First-principles data

Crystal, Space group, Case, lab value, Method, Remark, Result
In6ZrY9, P-1, closely spaced dopants, -, DFT (PBEsol), -, DOS within ~0.4 eV of E_F 0.943 states/eV per atom; defect–defect interaction energy (negative if attractive) -0.268 eV
Pt, Fm-3m, -, bulk modulus = 282.7 GPa (298 K), r2SCAN meta-GGA, -, bulk modulus 274 GPa
La5Si2O12, C2/m, -, -, DFT (PBEsol), -, DOS within ~0.4 eV of E_F 0.576 states/eV per atom; polycrystalline shear modulus in the Voigt-Reuss-Hill approximation 55.58 GPa; Hill-averaged Young's modulus 148.1 GPa; polycrystalline Poisson's ratio ν (Hill average) 0.332; polycrystalline longitudinal sound velocity 6.143 km/s; transverse acoustic velocity v_T in polycrystalline form 3.082 km/s
Y4ZnC2Bi, P-6m2, -, -, optPBE-vdW, -, DOS within ~0.2 eV of E_F 0.766 states/eV per atom
Sc10As3Se3, P-62m, "neutral missing Se atom, 32-atom supercell, referenced to the pure elements", -, r2SCAN meta-GGA, -, formation enthalpy 4.52 eV
AlTi2, Pnma, "(100) surface, film 10.2 angstroms in thickness", -, EAM (force field), -, specific surface energy 1.26 J m-2
AgCaAsO4, I-4, -, -, r2SCAN meta-GGA, -, cell parameter a 5.648 angstrom; c lattice constant 7.820 angstrom
AlRu4Nb2Ti, R-3m, "neutral Ru on the Al site, 32-atom supercell, referenced to the pure elements", -, DFT-LDA, doubtful: it includes the strain energy of another functional's geometry, formation enthalpy 2.59 eV
cadmium selenide, P42/mnm, "(001) surface, film 8.6 angstroms in thickness", CdSe (P63mc): ionisation energy = 6.65 eV, r2SCAN meta-GGA, -, VBM depth below vacuum 6.05 eV
AgPtZrMg, F-43m, "(110) surface, film 4.6 angstroms in thickness", -, HSE12s, -, electron work function 4.05 eV
NbCl3Br, C2/m, "neutral Xe interstitial, 30-atom cell", -, HSE06+D3(BJ), -, calculated widest DOS gap near the Fermi level E_F 1.785 eV; calculated highest occupied to lowest unoccupied eigenvalue gap 1.785 eV
Mn4ZnN3, P63/mmc, "Cd substituting for Zn, 16.7% Cd", -, PBEsol+DMFT, -, maximum PM-phase persistent d-shell moment 4.292 Bohr magnetons; maximum instantaneous local moment of a d shell 4.385 Bohr magnetons